Calculated properties

Task: estimate the Meep, on r2SCAN result for Heusler Co2FeSn (#225).
Answer: wire-grid extinction ratio at 193 nm 27.1 dB and wire-grid transmittance at 193 nm 28 %